First-principles data

Task: estimate the DFT-r2SCAN result for a (10-10) slab of hexagonal Sc6WSb2 [P-62m, #189] (19.6 Å thin film).
Answer: workfunction 3.08 eV

Task: estimate the DFT-r2SCAN result for zinc-site aluminum (site 2 of 5) in trigonal MgZn5Te6 [P3m1, #156] (sublattice concentration 1/15) (remark: doubtful).
Answer: calculated largest Eg near the Fermi energy 1.494 eV

Q: What does DFT-r2SCAN give for a neutral tellurium-on-lead antisite (site 1 of 5) in orthorhombic Pb5CdSe3Te3 [Pmm2, #25] (periodic cell with 24 atoms)?
A: The mean outward relaxation of the nearest neighbours around the defect is -0.011 Å and the displacement d_max of the most displaced host atom is 0.210 Å.

Q: What does AM05 give for lanthanum-site hafnium (7-fold site) in monoclinic La2SiO5 (lanthanum monosilicate) [P2_1/c, #14] (sublattice concentration 1/8) (remark: doubtful: it includes the strain energy of another functional's geometry)?
A: The substitution energy E_sub is 2.51 eV.

Task: estimate the MVS result for a film with its surfaces parallel to the (001) planes of Ba2PdGa2 (slab thickness of about 11 Å, indexed in the ordered cell, Ga atoms nearest the surface replaced with Al).
Answer: workfunction 2.52 eV

Q: What does optB88-vdW give for a neutral rhenium-on-niobium antisite (site 2 of 2) in orthorhombic Nb2MoReSe8 [Pmm2, #25] (periodic cell with 24 atoms)?
A: The electronic DOS in a window of about ±0.4 eV centered on the Fermi energy is 0.376 states/eV per atom.

Task: estimate the r2SCAN+rVV10 result for Bi substituting for Sb (site 1 of 2) in MnCoSb [Fm-3m] (1 in 8).
Answer: electronic DOS in a window of about ±0.4 eV centered on the Fermi energy 0.416 states/eV per atom, spin polarization near the Fermi level 22.51 %, M_tot per cell 35.73 μB and highest spin magnetic moment among all atomic sites 4.084 μB

Task: estimate the HSE06+D3(BJ) result for sulfur-site tellurium (site 7 of 8) in trigonal HfNbSn2S8 [P3m1, #156] (sublattice concentration 1/24) (remark: doubtful: the cells may differ in a second way, such as a distortion that only some of them made, so their differences needn't come from the stated change).
Answer: substitution energy E_sub 1.20 eV

Q: What does DFT (LDA) give for a (100) slab of orthorhombic Ga2BAs2Sb [Imm2, #44] (3.9 Å thin film) (remark: doubtful: it includes the strain energy of another functional's geometry)?
A: The γ_surf is 0.73 J/m2.

Q: What does DFT-HSE06 give for a (100) slab of tetragonal Cu2AlBS4 [I-4, #82] (10.1 Å thin film)?
A: The electron affinity χ is 4.48 eV.

Q: What does r2SCAN+SOC give for arsenic-site aluminum in tetragonal PtPd5As [P4/mmm, #123] (sublattice concentration 1/4)?
A: The electronic DOS in a window of about ±0.4 eV centered on the Fermi energy is 0.725 states/eV per atom.

Task: estimate the r2SCAN+rVV10 result for zinc-site nickel in wurtzite zinc telluride [P6_3mc, #186] (sublattice concentration 1/18) (remark: doubtful: the run may have ended in a false, metastable or unconverged electronic or spin state).
Answer: substitution energy E_sub 1.52 eV

Task: estimate the SevenNet-0 (machine-learned potential) result for tetragonal ZrPd5Zn4 [P4/mmm, #123] (remark: doubtful: it relaxed to a cell whose proportions differ from the given one's by over 8%).
Answer: lowest ω_opt(Γ) (< 0 if imaginary) 39.55 1/cm

Q: What does DFT-r2SCAN give for a neutral selenium vacancy defect (next to 3 Cd and 1 Zn) in orthorhombic Cd3Zn2Se4Te [Imm2, #44] (periodic cell with 30 atoms)?
A: The mean outward relaxation of the nearest neighbours around the defect is -0.332 Å and the displacement d_max of the most displaced host atom is 0.738 Å.

Q: What does DFT-r2SCAN give for a neutral copper vacancy defect (next to 4 Cu, 2 Ge and 6 Zn) in monoclinic Cu6Zn5Ge [P2/m, #10] (24-atom host supercell, chemical potentials taken from the elemental phases)?
A: The E_form is 0.38 eV.

Q: What does DFT-r2SCAN give for aluminum-site silicon (site 1 of 3) in orthorhombic FeAl6 [Cmcm, #63] (sublattice concentration 1/24)?
A: The substitution energy E_sub is 0.45 eV.

Task: estimate the r2SCAN+D3(BJ) result for arsenic-site sulfur (site 1 of 4) in monoclinic Ga2AlBAs4 [Cm, #8] (sublattice concentration 1/36).
Answer: calculated largest Eg near the Fermi energy 0.888 eV and calculated E_gap (HOMO-LUMO) 0.000 eV

Task: estimate the DFT-HSE06 result for Bi2InS4I [C2/m].
Answer: cell length a 12.75 Å, b lattice parameter 3.940 Å, c 10.09 Å, crystal density 5.839 g cm⁻³, average nearest-neighbor distance ⟨dNN⟩ 2.717 Å and ∠(a, c) of the conventional cell 117.8 °

Q: What does PET-OMAD-S (machine-learned potential) give for gallium-site mercury in cubic ZrCu2Ga [Fm-3m, #225] (sublattice concentration 1/8)?
A: The substitution energy E_sub is 0.46 eV.

Q: What does DFT-HSE06 give for a neutral phosphorus-on-silver antisite in a sheet of Ag2CdP2S6 (periodic cell with 33 atoms)?
A: The thickness d from the bottommost to the topmost atom is 3.632 Å, the mean outward relaxation of the nearest neighbours around the defect is 0.043 Å and the displacement d_max of the most displaced host atom is 0.733 Å.

Task: estimate the r2SCAN+rVV10 result for a (110) slab of monoclinic Pb6S5Te [P2/m, #10] (7.3 Å thin film).
Answer: γ_surf 0.47 J/m2

Q: What does DFT-r2SCAN give for copper-site iron in orthorhombic RhCu2Al4 [Cmmm, #65] (sublattice concentration 1/8)?
A: The electronic DOS in a window of about ±0.4 eV centered on the Fermi energy is 0.266 states/eV per atom and the spin polarization near the Fermi level is -3.97 %.

Task: estimate the DFT (LDA) result for monoclinic Ga2Al2As3Sb [Cm, #8].
Answer: calculated E_gap (HOMO-LUMO) 0.047 eV

Task: estimate the DFT-PBEsol result for a (10-11) slab of hexagonal YCr6Ge6 [P6/mmm, #191] (7.7 Å thin film) (remark: doubtful).
Answer: workfunction 4.60 eV